With r2SCAN+rVV10, we obtain for a full inhibitor layer of butyltrihydroxysilane (bound by Si(nBu)(OH)3 + OH* → SiC4H11O3* + H2O) on a-HfO$_2$ slab with 6.7 surface OH per nm² (A = 1.19 nm², θ = 4.2 molecules nm⁻²) (remark: one patch of a glass that a learned potential made; sensitive to the site; some protons have moved) a mean length of the O-Hf bonds to the surface of 2.17 Å, a mean length of the Si-Hf bonds to the surface of 2.92 Å, a mean Bader charge of a molecule's largest adsorbed fragment of -0.85 e and a change in the cell's dipole moment from the uninhibited surface (positive if its positive end points outward) of -0.18 e Å.